PBE predicts that monoclinic Cd-Ga compound Cd5Ga3 (C2/m, #12) (same cell size and shape as Tl5Ga3) (remark: doubtful) has a Fermi-level density of states of 0.422 states/eV per atom.
LDA predicts that orthorhombic germanium(II) sulfide (Pnma, #62) (+3.6% biaxial strain in (100), no Poisson relaxation) has a calculated electronic band gap of 1.0 eV. Measurements on unstrained GeS (orthorhombic, Pnma) find a band gap of 1.8 eV.
MACE-MPA-0 (machine-learned potential) gives AgCd2AlS4 (Pmn21) (+3% biaxial strain in the (001) plane) an energy relative to the unstrained structure of 11.68 meV per atom and a mean biaxial stress (tension positive) of 2.508 GPa.
PBEsol predicts that cubic Lu-Ni-Sn compound LuNi4Sn (F-43m, #216) (+1% (001) biaxial strain) has a ρ_calc of 10.63 g cm⁻³, a mean nearest-neighbor separation of 2.564 Å, a shortest Ni–neighbor distance in the first coordination shell of 2.428 Å, a longest center-to-vertex distance in the Ni coordination polyhedron of 2.463 Å and a perpendicular strain ε_⊥ along the (001) normal of -1.158 %.
optB86b-vdW predicts that hexagonal titanium molybdenum selenide (TiMoSe4) (P-6m2, #187) (ε_[0001] = -1.5%, uniaxial) has an electronic DOS in a window of about ±0.2 eV centered on the Fermi energy of 0.241 states/eV per atom.
r2SCAN predicts that fcc titanium has a bulk modulus B_0 of 112 GPa. In the lab, Ti (P63/mmc) shows a bulk modulus of 105.1 GPa (300 K).
PBEsol gives tetragonal indium lithium oxide (InLiO) (P4/mmm, #123) (-2.25% (001) biaxial strain) a unit-cell edge length a of 2.916 Å, a c of 4.481 Å, a ρ_calc of 6.005 g cm⁻³, a mean nearest-neighbor separation of 2.121 Å, a shortest In–neighbor distance in the first coordination shell of 2.240 Å and a longest center-to-vertex distance in the In coordination polyhedron of 2.240 Å.
LDA gives rhombohedral Ga2TeSe (R3m, #160) a volume per atom of 26 Å3/atom.
GFN1-xTB (tight binding) gives GaAl5P3As3 (P3m1) (+1% biaxial strain in the (0001) plane) a volume per atom of 22 Å3/atom.
PBEsol predicts that Ta2NbWRu4 (P4mm) has a calculated electronic band gap of 0.0 eV.
PET-OMat-S (machine-learned potential) gives Au (gold) a v_L (polycrystal) of 2.723 km/s, a polycrystalline transverse sound velocity of 0.389 km/s and a Debye temperature from elastic constants of 50.68 K. Measurements on it find a longitudinal speed of sound of 3200 m/s (typical value), a transverse speed of sound of 1200 m/s (293 K, hard-drawn) and a Debye temperature of 164 K (calorimetric).
PBEsol gives MnSnNBi (P3m1) (remark: not the ground state) a volume per atom of 21 Å3/atom.